First-principles data

Compound	Symmetry	System	Functional	Remark	Result	observed
CaPt4Au8	C2/m	neutral V_{Au} (next to 5 Au, 1 Ca and 4 Pt), 26-site supercell, all Δμ = 0 relative to the elemental phases	DFT (r2SCAN)	-	formation energy E_f 0.62 eV	-
Ti5Ge2Si	Fmmm	In_{Si}, on 1 of 4 sublattice sites	hybrid DFT (HSE06)	-	density of electronic states g(E) within roughly 0.4 eV on either side of the Fermi level 0.751 states/eV per atom	-
Cd4S3Se	R3m	-	DFT (r2SCAN)	-	lattice parameter a 4.199 Å; cell parameter along the c axis 82.38 Å	-
(001)-oriented PdNi4Cu4 surface	I4/mmm	3.5 Å thick	DFT (r2SCAN)	-	mean distance to the closest neighbouring atom 2.402 Å; film thickness measured between the outermost atomic centers 2.042 Å; smallest interatomic separation 2.322 Å	-
MgNiO3	R-3	(0001) surface, 18.0 Å film	HISS	doubtful: the cell may not be fully relaxed	computed E_g (direct) 3.340 eV	-
SbGaTe3	P21/m	two-dimensional crystal, 2 ML	DFT (r2SCAN)	-	ionization potential 4.84 eV	-
Ga5AlN4As2	Cm	-	DFT (r2SCAN)	-	lattice parameter a 12.83 Å; b-axis lattice constant 3.441 Å; cell parameter along the c axis 8.162 Å	-
ordered BeHg0.5Zn0.5S2	Cm	-	vdW-DF-cx	-	computed widest band gap in the vicinity of the Fermi level 1.724 eV; computed energy of the lowest unoccupied state relative to the highest occupied state 1.724 eV	-
langasite-type La3Ga5SnO14	-	Ge_{Ga} (site 2 of 2), on 1 of 10 sublattice sites	DFT (r2SCAN)	-	computed widest band gap in the vicinity of the Fermi level 3.904 eV; computed energy of the lowest unoccupied state relative to the highest occupied state 0.000 eV	undoped La3Ga5SnO14 (langasite family, P321): band gap = 4.6 eV
Sc2SbO2	I4/mmm	-	DFT (r2SCAN)	-	lattice parameter a 3.625 Å; cell parameter along the c axis 12.59 Å	-
LaCrCl2F4	I4/mmm	-	hybrid DFT (HSE06)	-	net spin moment 0.38 Bohr magnetons per atom	-
HfTaVC2	R3m	-	MACE-MPA-0 (machine-learned potential)	-	compression modulus 221 GPa	-
(11-20)-oriented TaNb2C2 surface	R-3m	4.7 Å thick	DFT-PBEsol	-	workfunction 3.67 eV	-
AgBSe2	-	neutral V_{Se} (4-fold site) in a sheet, periodic cell with 32 atoms	HSE12	doubtful	ionization potential 6.14 eV	-
La2Pd3IrSn4	P-4m2	neutral La vacancy, 30-atom cell	DFT (r2SCAN)	-	density of electronic states g(E) within roughly 0.4 eV on either side of the Fermi level 0.537 states/eV per atom	-
KNaLaNbO5	P4/nmm	Mo substituting for Nb, 1 in 4	hybrid DFT (HSE06)	-	ΔE_sub 3.14 eV	-